Within DFT (r2SCAN), an O atom (bonded to 2 In and 1 Zn; 3.95 Å from the defect) at an O vacancy holding one H (charge +1; as H on metal; the missing O was bonded to 2 In and 1 Zn; nearest metals In at 2.1 Å, In at 2.1 Å, Zn at 2.7 Å, Zn at 3.6 Å and Zn at 3.6 Å) in amorphous InGaZnO4 of low density (5.53 g/cm³) (remark: such values missed their lab check; a learned potential made the glass) is found to have a ¹⁷O NMR quadrupolar coupling parameter C_Q of 5.08 MHz and an asymmetry parameter η of the electric field gradient tensor of 0.49.